{"compound": "W adatom on WSi2(001) (C11b, Si termination)", "system": "unreconstructed surface, lowest-energy termination", "method": "RPBE", "remark": "the same calculation in r2SCAN missed its lab check on pure metals' adatoms; its lowest form is W on Si's site plus Si adatom; a lower path may exist; this ideal face wouldn't be stable in equilibrium; may not be converged with the cell's size", "Q (E_f + Em) for the stoichiometric crystal at 300 °C [eV]": 2.67}